Calculated properties

DFT-r2SCAN run on ZrPd2O6 (P-31m) finished: elastic constant C13 = 175.6 GPa, elastic constant C33 = 238.0 GPa, elastic constant C44 = 131.9 GPa, Poisson's ratio (Hill average) = 0.313, longitudinal speed of sound in a polycrystal = 7.236 km/s, transverse speed of sound in a polycrystal = 3.775 km/s
DFT-HSE06 run on Hg2Mg5S7 (I-4m2, No. 119) finished: elastic constant C13 = 52.21 GPa, elastic constant C33 = 71.27 GPa, elastic constant C44 = 30.02 GPa, Poisson's ratio (Hill average) = 0.349, longitudinal speed of sound in a polycrystal = 4.782 km/s, transverse speed of sound in a polycrystal = 2.302 km/s
DFT-HSE06 run on IrPd (I41/amd, No. 141), keeping the IrNi lattice finished: elastic constant C13 = 458.3 GPa, elastic constant C33 = 827.5 GPa, elastic constant C44 = 255.0 GPa, Poisson's ratio (Hill average) = 0.334, longitudinal speed of sound in a polycrystal = 6.653 km/s, transverse speed of sound in a polycrystal = 3.318 km/s
DFT-r2SCAN run on Ta4FeCu3 (P4/mmm, No. 123), keeping the Zr4FeCu3 lattice finished: elastic constant C13 = 85.41 GPa, elastic constant C33 = 109.5 GPa, elastic constant C44 = 19.29 GPa, largest spin moment on one atom = 2.302 μB, Poisson's ratio (Hill average) = 0.417, longitudinal speed of sound in a polycrystal = 3.147 km/s